delafossite InAgO2 (R-3m) | GGA-PBEsol (remark: doubtful: the gap is so narrow that the bands may be inverted) | hole effective mass (harmonic mean over directions) 1.093 m₀
LiGaS2 (Amm2) | GGA-PBEsol (remark: doubtful) | hole effective mass (harmonic mean over directions) 0.985 m₀
monoclinic CrCuO2 (C2/m), ε_biax = +1% in the (001) plane, all other strains zero | mBJ (remark: doubtful) | hole effective mass (harmonic mean over directions) 1.536 m₀
Cd3F2Br4 (I4/mmm) | LDA (remark: doubtful) | hole effective mass (harmonic mean over directions) 1.344 m₀
trigonal SnGeSi2O8 (P321), ordering with P321 symmetry, 100% of pairs unlike | GGA-PBEsol (remark: doubtful) | hole effective mass (harmonic mean over directions) 3.935 m₀
VSeTe, nanosheet, +3% uniaxial strain along the shortest lattice vector | r2SCAN+rVV10 (remark: doubtful) | hole effective mass (harmonic mean over directions) 0.862 m₀
orthorhombic GeHfO4 (Cmmm) | GGA-PBE | hole effective mass (harmonic mean over directions) 1.668 m₀
monoclinic LaKSiS4 (P2_1/m), -1% axial strain in the [100] direction | r²SCAN (remark: doubtful) | hole effective mass (harmonic mean over directions) 0.720 m₀
InAl3O6 (R3) | GGA-PBEsol | hole effective mass (harmonic mean over directions) 2.101 m₀
BaCaHf2O6 (P4/mmm) | GGA-PBE (remark: doubtful) | hole effective mass (harmonic mean over directions) 1.292 m₀
Al3PAsSb (P3m1) | r²SCAN | hole effective mass (harmonic mean over directions) 0.266 m₀
HfSi3C4 (P3m1) | GGA-PBEsol | hole effective mass (harmonic mean over directions) 0.377 m₀
hexagonal La3CaAs3S (P-6m2) | RPBE | hole effective mass (harmonic mean over directions) 0.338 m₀
trigonal MoWSSe3 (P3m1), applied [1-100]–[11-20] shear of +4.5% | rev-vdW-DF2 | hole effective mass (harmonic mean over directions) 0.903 m₀ | strain energy per atom 9.576 meV per atom | τ_shear 3.422 GPa
SrPbZrHfO6 (I-4) | GGA-PBE (remark: doubtful) | hole effective mass (harmonic mean over directions) 1.955 m₀
monoclinic Al3Y2BN6 (Cm) | GGA-PBE (remark: doubtful) | hole effective mass (harmonic mean over directions) 3.639 m₀